DFT results

[r2SCAN meta-GGA] BeAlB (space group No. 216), (110) face: surface energy γ = 1.89 J m-2
[r2SCAN meta-GGA] BiCuS (space group No. 62), (001) face: surface energy γ = 0.32 J m-2
[r2SCAN meta-GGA] Y3Au4Al7 (space group No. 71), (010) face: surface energy γ = 1.35 J m-2
[r2SCAN meta-GGA] Zr3Mo8SiO32 (space group No. 5), (101) face: surface energy γ = 0.57 J m-2
[r2SCAN meta-GGA] CeRh3B2 (space group P6/mmm), (11-21) surface: surface energy γ = 1.85 J m-2
[r²SCAN+rVV10] CdSbP (space group No. 33), (201) face: surface energy γ = 0.57 J m-2
[r²SCAN+rVV10] Sc3InO2 (space group No. 59), (012) face: surface energy γ = 1.37 J m-2
[r2SCAN meta-GGA] Ru2O5 (space group No. 15), (310) face: surface energy γ = 1.19 J m-2